{"compound": "KCaBe₂(BO₃)₂F", "space_group": "#163", "method": "r²SCAN", "minimum B–O interatomic distance [Å]": 1.38, "minimum Be–O interatomic distance [Å]": 1.60, "minimum Be–F interatomic distance [Å]": 1.70, "minimum Ca–O interatomic distance [Å]": 2.38, "minimum K–F interatomic distance [Å]": 2.72}
{"compound": "K2CeCl6", "space_group": "C2/m", "method": "r2SCAN+rVV10", "minimum Ce–Cl interatomic distance [Å]": 2.61, "minimum K–Cl interatomic distance [Å]": 3.12}
{"compound": "Ba3CaSn2O6", "space_group": "P-3m1", "method": "r²SCAN", "minimum Sn–O interatomic distance [Å]": 2.03, "minimum Ca–O interatomic distance [Å]": 2.30, "minimum Ba–O interatomic distance [Å]": 2.82}
{"compound": "Y₄C₃", "space_group": "#220", "method": "r²SCAN", "minimum Y–C interatomic distance [Å]": 2.43}
{"compound": "Na₂Al₂O(BO₃)₂", "space_group": "#163", "method": "r²SCAN", "minimum B–O interatomic distance [Å]": 1.37, "minimum Al–O interatomic distance [Å]": 1.72, "minimum Na–O interatomic distance [Å]": 2.38}
{"compound": "K2Sm2IrO7", "space_group": "R-3c", "method": "r²SCAN", "minimum Ir–O interatomic distance [Å]": 1.93, "minimum Sm–O interatomic distance [Å]": 2.23, "minimum K–O interatomic distance [Å]": 2.65}
{"compound": "BaCaAs₂", "space_group": "#187", "method": "r2SCAN+rVV10", "shortest As–As distance [Å]": 2.52, "minimum Ca–As interatomic distance [Å]": 3.02, "minimum Ba–As interatomic distance [Å]": 3.35}
{"compound": "Cd₂TeS", "space_group": "#115", "method": "r2SCAN+rVV10", "minimum Cd–S interatomic distance [Å]": 2.57, "minimum Cd–Te interatomic distance [Å]": 2.79}